Calculations on a platinum atom occupying an aluminum lattice site (PtAl) in wurtzite aluminium nitride (space group P6₃mc) (charge -2, spin 1/2, about C1 symmetry, nucleus: Al with 4 N at 1.82 to 1.90 Å, 3.02 Å from the atom with the most spin) with r2SCAN on HSE06 geometries (remark: the isotropic part lacks core polarization) yield an isotropic hyperfine parameter a for ²⁷Al of 13.5 MHz and a ²⁷Al dipolar hyperfine coupling b (A_∥ = a_iso + 2b) of 1.61 MHz.

With PBEsol on HSE06 geometries, we obtain for Zr on Al's site next to interstitial H in alpha-Al2O3 (space group R-3c) (charge -1, spin 1/2, about C1 symmetry, nucleus: Al with 6 O at 1.85 to 2.01 Å, 3.44 Å from the atom with the most spin) (remark: the isotropic part lacks core polarization) an isotropic hyperfine parameter a for ²⁷Al of 20.1 MHz and a ²⁷Al dipolar hyperfine coupling b (A_∥ = a_iso + 2b) of 0.94 MHz.